Calculations on a neutral vacancy on the carbon sublattice (V_C) in hafnium lead carbide MAX phase (C-rich) with r2SCAN yield an E_form of 3.36 eV.
With r2SCAN+D4, we obtain for a neutral vacancy on the tellurium sublattice (V_Te) in BiGeTe3 (space group R-3) (Te-rich) an E_form of 1.25 eV.